First-principles data

With r²SCAN, we obtain for the Ga_As–Mg_Ga complex in zinc blende gallium arsenide (charge -1, atom: Ga with 3 Ga at 2.38 Å and 1 Mg at 2.93 Å, part of the defect) a net Bader charge on Ga in the ground state of -0.12 e and a change in Ga Bader charge relative to the perfect crystal of -0.79 e.